DFT results

| Crystal | Space group | Case | Method | Remark | Result | expt. |
|---|---|---|---|---|---|---|
| monoclinic Mg2Cd2Se3Te | C2, monoclinic | - | LDA+SOC | doubtful: it includes the strain energy of another functional's geometry | E_f -0.8 eV per atom | - |
| Cu3GeO4 | - | (010) film, about 11 Å thick (on the ordered crystal's own axes), with S for the outermost O | HSE12s | - | largest atomic spin magnetic moment 0.520 Bohr magnetons | - |
| monoclinic In2GaAl4P7 | Cm, monoclinic | neutral Ga on the Al site (site 3 of 4), 28-atom supercell | HSE | - | calculated widest band gap in the vicinity of the Fermi level 2.158 eV; calculated ε(lowest unoccupied) − ε(highest occupied) 2.158 eV | - |
| Sr4Ca4Mg3Ag | P1 | - | r²SCAN | - | mean atomic volume 40 Å3/atom | - |
| cubic PdTl2F6(110) surface | Fm-3m, cubic | 9.0 Å thick film | GGA-PBEsol | - | electron affinity (EA) 5.6 eV | - |
| Cd5ZnS5Se | Cm | As substituting for S (site 1 of 5), 6.67% As | r2SCAN+rVV10 | - | calculated widest band gap in the vicinity of the Fermi level 0.870 eV; calculated ε(lowest unoccupied) − ε(highest occupied) 0.169 eV | - |
| orthorhombic Y2ScAu(010) surface | Imm2, orthorhombic | 5.1 Å thick film | MS-B86bl | - | calculated band gap Eg 0.0 eV | - |
| hexagonal ScS(10-10) surface | P63/mmc, hexagonal | 12.3 Å thick film | HISS | - | vacuum work function 3.4 eV | - |
| rhombohedral Au6Zn8Sn | R-3, rhombohedral | Ga atom occupying a Zn lattice site (6-fold site), on 1 of 16 sublattice sites | r²SCAN | doubtful | density of electronic states g(E) within roughly 0.4 eV on either side of the Fermi level 0.228 states/eV per atom | - |
| triclinic Ta3Nb5As3P5 | P1, triclinic | S atom occupying a P lattice site (next to 6 Nb), on 1 of 10 sublattice sites | HSE | doubtful: it includes the strain energy of another functional's geometry | energy of substitution 0.0 eV | - |
| pyrochlore In2Ge2O7 | - | P atom occupying an In lattice site, on 1 of 8 sublattice sites | DD-r2SCANH | - | calculated widest band gap in the vicinity of the Fermi level 3.367 eV; calculated ε(lowest unoccupied) − ε(highest occupied) 3.367 eV | undoped In2Ge2O7 (C2/m): band gap = 4.43 eV |
| pyrite-type RuO2 | - | Ag atom occupying a Ru lattice site, on 1 of 8 sublattice sites | PET-OMAD-S (machine-learned potential) | - | energy of substitution 2.8 eV | - |
| trigonal CaYNi2As2 | P-3m1, trigonal | - | r²SCAN | - | lattice parameter a 4.008 angstrom; unit cell dimension c 8.068 angstrom | - |
| tetragonal Co2Ni3(110) surface | I4/mmm, tetragonal | 3.4 Å thick film | WC | - | magnetic moment per atom 1.2 μB per atom | - |
| tetragonal NbMoNi2Al4 | P-4m2, tetragonal | neutral Al on the Ni site, 32-atom cell, chemical potentials of the pure elements | GGA-PBEsol | - | defect formation energy -0.6 eV | - |
| tetragonal Pd4AuCu(101) surface | P4/mmm, tetragonal | 10.7 Å thick film | HSEsol | - | vacuum work function 5.0 eV | - |